Task: estimate the transition-state theory on r2SCAN+rVV10 result for the reaction Mo(C6H6)2 → Mo(C6H6)* + C6H6 at a full inhibitor layer of bis(dimethylamino)dimethylsilane (bound by SiMe2(NMe2)2 + H* → SiC4H12N* + C2H7N; 1.8 per nm²), less one molecule per cell, on amorphous Al2O3 with 7.2 OH per nm² (1.11 nm² cell, gas at 10 Pa) (remark: not checked against measurements; from a constrained structure, not a true saddle; one patch of a glass that a learned potential made; the slab has a lower form; the true top may be higher; with estimated vibrations).
Answer: Arrhenius activation energy of the reaction from the adsorbed state at 250 °C 0.98 eV, base-10 logarithm of the Arrhenius A factor for reaction from the adsorbed precursor state in s⁻¹ at 250 °C 13.5 and log10 k_fwd (k_fwd in s⁻¹, adsorbed reactant) at 250 °C 4.1

Task: estimate the transition-state theory on HSE06-D3(BJ)//r2SCAN+rVV10 result for the reaction O-H* + Hf(NMe2)4 → O-Hf(NMe2)3* + HNMe2 (Hf(NMe2)4 = tetrakis(dimethylamido)hafnium) at a full inhibitor layer of pivalic acid (bound by tBuCOOH + OH* → C5H9O2* + H2O; 2.8 per nm²) on amorphous SiO₂ with 4.1 OH/nm² (lateral cell area 1.45 nm², under 10 Pa of gas) (remark: not checked against measurements; an unconfirmed saddle; one patch of a glass that a learned potential made; the slab has a lower form; with estimated vibrations).
Answer: Arrhenius activation energy of the reaction from the adsorbed state at 250 °C 0.65 eV, log10 k_fwd (k_fwd in s⁻¹, adsorbed reactant) at 250 °C 1.5, log10 of the backward rate constant (s⁻¹) at 250 °C 10.0 and log10 of the reactive uptake coefficient at 250 °C -11.4

Q: What does transition-state theory on HSE06-D3(BJ)//r2SCAN+rVV10 give for the reaction N-H* + Hf(MeCp)2Me2 → N-Hf(MeCp)2Me* + CH4 (Hf(MeCp)2Me2 = dimethylbis(methylcyclopentadienyl)hafnium) on amorphous Si₃N₄ with surface densities of 4.3 NH₂ and 4.3 NH per nm² (lateral cell area 2.33 nm², under 10 Pa of gas) (remark: r2SCAN+rVV10 missed its lab check on sticking probabilities; its edge-sharing tetrahedra may be unusually reactive; one patch of a glass that a learned potential made; the slab has a lower form)?
A: The Arrhenius activation energy of the reaction from the adsorbed state at 250 °C is 0.92 eV, the log10 k_fwd (k_fwd in s⁻¹, adsorbed reactant) at 250 °C is 1.9, the log10 of the backward rate constant (s⁻¹) at 250 °C is -12.4 and the log10 of the reactive uptake coefficient at 250 °C is -7.4.

Task: estimate the transition-state theory on optB88-vdW//r2SCAN+rVV10 result for the reaction O-H* + MoO2Br2 → O-MoO2Br* + HBr on amorphous HfO2 with 6.7 OH per nm² (1.19 nm² cell, gas at 10 Pa) (remark: r2SCAN+rVV10 missed its lab check on sticking probabilities; one patch of a glass that a learned potential made; with estimated vibrations).
Answer: Arrhenius activation energy of the reaction from the adsorbed state at 250 °C 0.85 eV, log10 k_fwd (k_fwd in s⁻¹, adsorbed reactant) at 250 °C 4.9, log10 of the backward rate constant (s⁻¹) at 250 °C 8.5 and log10 of the reactive uptake coefficient at 250 °C 0.0

Q: What does transition-state theory on r2SCAN+rVV10 give for the reaction Ru(tmm)(CO)3 → Ru(tmm)(CO)2* + CO* (Ru(tmm)(CO)3 = tricarbonyl(trimethylenemethane)ruthenium) at a full inhibitor layer of hexanethiol (bound by HexSH → C6H13S* + ½ H2; 5.7 per nm²) on clean Ru(0001) surface (lateral cell area 1.57 nm², under 10 Pa of gas) (remark: not checked against measurements; a higher saddle may lie on the way; a spectator ligand has slipped on or left its metal; the inhibitors move aside, over an unknown barrier; with estimated vibrations)?
A: The Arrhenius activation energy of the reaction from the adsorbed state at 250 °C is 2.04 eV, the base-10 logarithm of the Arrhenius A factor for reaction from the adsorbed precursor state in s⁻¹ at 250 °C is 12.5, the log10 k_fwd (k_fwd in s⁻¹, adsorbed reactant) at 250 °C is -7.2, the log10 of the backward rate constant (s⁻¹) at 250 °C is 4.8 and the log10 of the forward rate per site in s⁻¹ at 250 °C, ignoring the reverse reaction is -18.6.

Q: What does transition-state theory on r2SCAN+rVV10 give for the reaction Hf(NMe2)4 → C8H23HfN4* + H* (by C-H scission; Hf(NMe2)4 = tetrakis(dimethylamido)hafnium) at a full inhibitor layer of trimethoxy(propyl)silane (bound by Si(nPr)(OMe)3 → SiC5H13O2* + CH2O* + ½ H2; 2.0 per nm²) on clean Mo(110) surface (lateral cell area 1.54 nm², under 10 Pa of gas) (remark: not checked against measurements; the inhibitors move aside, over an unknown barrier; with estimated vibrations)?
A: The Arrhenius activation energy of the reaction from the adsorbed state at 250 °C is 0.89 eV, the base-10 logarithm of the Arrhenius A factor for reaction from the adsorbed precursor state in s⁻¹ at 250 °C is 9.1, the log10 k_fwd (k_fwd in s⁻¹, adsorbed reactant) at 250 °C is 0.6, the log10 of the backward rate constant (s⁻¹) at 250 °C is 1.8 and the log10 of the reactive uptake coefficient at 250 °C is -12.0.

Task: estimate the transition-state theory on optB88-vdW//r2SCAN+rVV10 result for the reaction Mo(NMe2)4 → C8H23MoN4* + H* (by C-H scission, on the surface's metal atoms; Mo(NMe2)4 = tetrakis(dimethylamido)molybdenum) on TiN(100) (clean surface) (lateral cell area 1.16 nm², under 10 Pa of gas) (remark: r2SCAN+rVV10 missed its lab check on sticking probabilities; crowded by its periodic images; the path was followed in a higher electronic state).
Answer: Arrhenius activation energy of the reaction from the adsorbed state at 250 °C 0.06 eV, log10 k_fwd (k_fwd in s⁻¹, adsorbed reactant) at 250 °C 11.1 and log10 of the reactive uptake coefficient at 250 °C 0.0

Task: estimate the transition-state theory on rev-vdW-DF2//r2SCAN+rVV10 result for the reaction benzotriazole → C6H4N3* + H* (by N-H scission) on bare Cu(111) (0.88 nm² cell, gas at 10 Pa) (remark: this method missed its lab check on sticking probabilities).
Answer: Arrhenius activation energy of the reaction from the adsorbed state at 250 °C 0.63 eV, log10 k_fwd (k_fwd in s⁻¹, adsorbed reactant) at 250 °C 7.0, log10 of the backward rate constant (s⁻¹) at 250 °C 4.8 and log10 of the reactive uptake coefficient at 250 °C -3.7

Q: What does transition-state theory on optB88-vdW//r2SCAN+rVV10 give for the reaction acetone → C3H5O* + H* (by C-H scission) on clean W(110) surface (lateral cell area 1.13 nm², under 10 Pa of gas) (remark: r2SCAN+rVV10 missed its lab check on sticking probabilities; the adsorbed molecule has a nearly broken bond)?
A: The Arrhenius activation energy of the reaction from the adsorbed state at 250 °C is 0.48 eV and the log10 k_fwd (k_fwd in s⁻¹, adsorbed reactant) at 250 °C is 8.6.

Task: estimate the transition-state theory on ωB97M-V//r2SCAN+rVV10 result for the reaction O-H* + Ru(EtCp)2 → O-Ru(EtCp)* + EtCpH (Ru(EtCp)2 = bis(ethylcyclopentadienyl)ruthenium) at a full inhibitor layer of ethanol (bound by EtOH + OH* → C2H5O* + H2O; 4.5 per nm²), less one molecule per cell, on hydroxylated monoclinic ZrO₂(1̄11) with 4.5 bridging OH nm⁻² (lateral cell area 1.33 nm², under 10 Pa of gas) (remark: not checked against measurements; with estimated vibrations).
Answer: Arrhenius activation energy of the reaction from the adsorbed state at 250 °C 2.73 eV, log10 k_fwd (k_fwd in s⁻¹, adsorbed reactant) at 250 °C -13.8, log10 of the backward rate constant (s⁻¹) at 250 °C 8.0, −kB d ln k_des/d(1/T) of the gaseous product at 250 °C 0.88 eV, base-10 logarithm of the product desorption rate constant in s⁻¹ at 250 °C 11.4 and log10 of the reactive uptake coefficient at 250 °C -23.0

Task: estimate the transition-state theory on HSE06-D3(BJ)//r2SCAN+rVV10 result for the reaction Si-H* + BuPO3H2 → Si-O2P(OH)Bu* + H2 (BuPO3H2 = butylphosphonic acid) on Si(100)-(2×1), with one H on each dimer atom (1.18 nm² cell, gas at 10 Pa) (remark: r2SCAN+rVV10 missed its lab check on sticking probabilities).
Answer: Arrhenius activation energy of the reaction from the adsorbed state at 250 °C 0.77 eV, log10 k_fwd (k_fwd in s⁻¹, adsorbed reactant) at 250 °C 4.2, log10 of the backward rate constant (s⁻¹) at 250 °C -1.9 and log10 of the reactive uptake coefficient at 250 °C -7.6

Task: estimate the transition-state theory on HSE06-D3(BJ)//r2SCAN+rVV10 result for the reaction Ge-H* + SiH2Cl2 → Ge-Cl* + SiH3Cl on Si₀.₅Ge₀.₅(100)-(2×1):H (1 H per dimer atom) (lateral cell area 1.22 nm², under 10 Pa of gas) (remark: r2SCAN+rVV10 missed its lab check on sticking probabilities; one random arrangement of the alloy).
Answer: Arrhenius activation energy of the reaction from the adsorbed state at 250 °C 1.35 eV, log10 k_fwd (k_fwd in s⁻¹, adsorbed reactant) at 250 °C -0.7, log10 of the backward rate constant (s⁻¹) at 250 °C 1.0 and log10 of the reactive uptake coefficient at 250 °C -13.1